First-principles data

crystal; space group; functional; B_0 [GPa]; observed
tetragonal SrLa₂Sc₂O₇; I4/mmm, no. 139; r2SCAN meta-GGA; 148; -
orthorhombic Ca₂CdSbP; Cmc2₁, no. 36; r2SCAN meta-GGA; 47; -
orthorhombic LiNi₆Ga₆; Immm, no. 71; r2SCAN meta-GGA; 141; -
triclinic Mg₇OsBe₈Si₁₆P₃₂; P1, no. 1; r2SCAN meta-GGA; 90; -
rhombohedral Mg₂AlCr₃S₈; R-3m, no. 166; r2SCAN meta-GGA; 88; -
cubic Cu₃Ge; Pm-3m, no. 221; r2SCAN meta-GGA; 144; -
BiCu6Se6; Pnma; r2SCAN meta-GGA; 61; -
hexagonal Ba₃YB₉O₁₈; P6₃/m, no. 176; r2SCAN meta-GGA; 58; -
tetragonal Hf₄PdAu; P4/mmm, no. 123; r2SCAN meta-GGA; 144; -
monoclinic BaCaGaF₇; P2/c, no. 13; r2SCAN meta-GGA; 66; -
orthorhombic La₅Te₃; Pnma, no. 62; r2SCAN meta-GGA; 51; -
tetragonal Mn₂CoB₂; P4/mbm, no. 127; r2SCAN+rVV10; 230; -
cubic Sn₁₅MoTe₁₆; Im-3m, no. 229; r2SCAN+rVV10; 48; -
orthorhombic Zr₄CN₃; Cmmm, no. 65; r2SCAN meta-GGA; 255; -
β-MnNi; -; r2SCAN meta-GGA; 152; -
tetragonal CaAg₆Si₂; P4/mmm, no. 123; DFT (PBEsol); 99; -
triclinic Ca₇Au(O₂)₈; P1, no. 1; DFT (PBEsol); 92; -
tetragonal Pd₅SnSi; P4/mmm, no. 123; r2SCAN meta-GGA; 172; -
AlB2-type HfB₂; P6/mmm, no. 191; r2SCAN meta-GGA; 257; bulk modulus = 222 GPa
ThWB4; Cmmm; r2SCAN+rVV10; 239; -
monoclinic Tl₂CeAg₂Te₄; C2/m, no. 12; r2SCAN+rVV10; 35; -
rhombohedral CaAl₂Sb₂O₇; R32, no. 155; r2SCAN meta-GGA; 68; -
orthorhombic Tb₂Co₂In; Cmmm, no. 65; r2SCAN meta-GGA; 75; -
Co4Pd3; R-3m; r2SCAN meta-GGA; 195; -